First-principles data

When monoclinic ordered Hf0.4Zr0.6Se2 (C2/m) is calculated with r2SCAN+D3(BJ)-ATM, the hole mass (harmonic mean over directions) is 0.563 m_e.
We ran hybrid DFT (HSE06) on Ru substituting for Fe in Fe2Si3 (P-3m1) (1 in 18) and found that its density of states within about 0.4 eV of the Fermi level is 0.411 states/eV per atom.